Simulation summary

Formula, Space group, System, Method, Result
ZrPt2S2Se4, "C2/m, #12", at the lattice parameters of ZrSn2S2Se4, rVV10, calculated band gap 0.5 eV
In3Al2P3As2, "Imm2, #44", -2% (001) biaxial strain, PET-MAD-S 1.6 (machine-learned potential), lowest optical phonon at the zone centre (negative if imaginary) 46.68 cm⁻¹
Mg2Ge2PBiAs2, C2, -, LMBJ, electron effective mass 0.12 electron masses
In4NAs3, "Pmm2, #25", -, GGA-PBEsol, density of states within about 0.2 eV of the Fermi level 0.051 states/eV per atom